DFT results

Al2Bi3In in P3m1, No. 156 by LDA => theoretical bandgap energy 0.00 eV
cubic O3SrTi in Pm-3m, No. 221, uniaxially strained by +2.4% along [110], zero transverse strain by r2SCAN => theoretical bandgap energy 2.30 eV; vs measured: unstrained O3SrTi (cubic perovskite, Pm-3m): band gap 3.2 eV
Pb2Sn2S2TeSe in Pmm2, +3% biaxial strain in the (001) plane, other dimensions held by PBE => theoretical bandgap energy 0.00 eV
Cd5S4Se in Cm, No. 8, (010)-plane biaxial strain: +2% by GLLB-SC => theoretical bandgap energy 1.77 eV
AuCrTe2 in P-3m1 by vdW-DF-cx => theoretical bandgap energy 0.00 eV
KNO3 phase IV in Pnma, No. 62 by HSE06@PBE => theoretical bandgap energy 4.94 eV
Cs2HgO2 in I4/mmm, No. 139, (001)-plane biaxial strain: -1% by PBE0@PBE => theoretical bandgap energy 4.29 eV
perovskite-type RbNbO3 in Amm2 by r2SCAN => theoretical bandgap energy 2.62 eV
C3GePb3Sn in Pm, No. 6 by LAK => theoretical bandgap energy 0.00 eV
Mg2S3SeZn2 in P3m1, No. 156, (10-10)-plane biaxial strain: +2.4% by PBEsol => theoretical bandgap energy 1.63 eV
BiO3Sc in P3m1, No. 156 by B3LYP => theoretical bandgap energy 2.70 eV
La2O6ScTi in P4/mmm, No. 123 by PW91 => theoretical bandgap energy 0.00 eV
GeS2Sn in Cm, No. 8 by HSE06@PBE => theoretical bandgap energy 0.33 eV
SrSnZr2O6 in P4/mmm by HSE06@PBE => theoretical bandgap energy 4.17 eV
Cd2STe in Cm, No. 8 by HSE06@PBE => theoretical bandgap energy 1.10 eV
spinel Co3O4, under 4.5 GPa pressure by HSE06 (remark: doubtful: the step to a band edge, which was taken from another method's bands, may not hold here) => theoretical bandgap energy 3.03 eV